DFT results

Compound  Case  Method  Remark  Initial-state Ga 1s core-level binding energy shift relative to the Ga average in the defect-free film [eV]  Ga 1s binding energy shift in the initial-state approximation, relative to the same atom without the defect [eV]
a-InGaZnO4 cooled at a rate of 270 × 10¹² K/s  Ga atom (bonded to 4 O; 3.16 Å from the defect) at an O vacancy holding two H (charge +2; as one H on metal and a hydroxyl; the missing O was bonded to 2 In, 1 Ga and 1 Zn; nearest metals Ga at 1.7 Å, Zn at 2.2 Å, In at 2.3 Å, In at 2.3 Å and In at 3.7 Å)  DFT (r2SCAN)  not checked against measurements; a learned potential made the glass; without the cell's charged background, about 0.2 eV higher per unit of positive charge; with the core hole its sign may differ  0.12  0.25